Simulation summary

r2SCAN predicts that a Ga atom (with a share of the trapped electrons; neighbours O at 1.88, 1.90 and 1.94 Å; H at 1.96 Å; nearest metal In at 2.74 Å; 1.61 Å from the defect) at an O vacancy holding one H (charge -1; as H on metal; the missing O was bonded to 2 In and 2 Ga; nearest metals Ga at 1.6 Å, In at 2.1 Å, Ga at 2.2 Å, In at 2.8 Å and Zn at 3.4 Å) in amorphous In-Ga-Zn-O (In:Ga:Zn = 3:2:1) (remark: not checked against measurements; a learned potential made the glass; it may ionize in a larger cell; metals trap two of the electrons, and in HSE06 such forms are almost never as stable as charge +1; without the cell's charged background, about 0.2 eV higher per unit of positive charge; with the core hole its sign may differ) has an initial-state Ga 1s core-level binding energy shift relative to the Ga average in the defect-free film of 0.18 eV and an initial-state ΔBE(Ga 1s) vs. the same atom without the defect of 0.09 eV.

HSE06+D3(BJ) predicts that O on S's site near the interface of amorphous HfO2 on monolayer MoS2 (2.1 Å into the monolayer MoS2 from interface 1, at a site bonded to 3 Mo, Fermi level at the VBM of monolayer MoS2, against O2 molecules and orthorhombic S8) (remark: one site in one model; not checked against measurements) has a formation energy, charge state 0 of -0.55 eV.